vdW-DF-cx gives the Mg-La-Sc compound Mg₃LaSc₂ in No. 123 (remark: doubtful: it includes the strain energy of another functional's geometry) a formation energy from the elements of -0.03 eV per atom.